Calculated properties

[r²SCAN+rVV10] MoF6 adsorbed on fluorinated β-Ga2O3(010), with 2.9 terminal F and 8.7 bridging F per nm², coverage 0.73 per nm², intact (remark: the surface is metastable, as it has a lower form): shortest bond from adsorbate F to surface Ga = 1.97 angstrom, shortest bond from adsorbate Mo to surface F = 2.02 angstrom, largest change in d(Mo–F) from the free to the adsorbed molecule = 0.196 angstrom